| compound | space group | case | theory | remark | result |
|---|---|---|---|---|---|
| Zn2Co3Ge2 | - | (0001) thin film, ~13 Å thick, indexed on the ordered crystal's axes, outermost Zn replaced by Hg | DFT (PBEsol) | - | computed E_g 0.00 eV |
| Ru2CoAl3 | P-3m1 | (11-20) surface, 10.4 Å film | DFT (r2SCAN) | doubtful | surface energy per unit area 2.37 J m-2 |